DFT (r2SCAN) predicts that an O atom (bonded to 1 In, 1 Ga and 1 Zn; to 1 In, 1 Ga and 2 Zn without the defect; 3.60 Å from the defect) at an O vacancy holding one H (charge +1; as H on metal; the missing O was bonded to 1 Ga and 2 Zn; nearest metals Zn at 1.9 Å, Zn at 2.1 Å, Ga at 2.1 Å, Zn at 2.8 Å and In at 3.3 Å) in a-InGaZnO4 (remark: not checked against measurements; a learned potential made the glass; includes a lasting rearrangement of the glass; without the cell's charged background, about 0.2 eV higher per unit of positive charge; with the core hole its sign may differ) has an initial-state O 1s binding-energy shift (relative to its element's mean in the defect-free film) of -0.04 eV and an initial-state O 1s binding-energy shift (relative to the same atom without the defect) of -0.93 eV.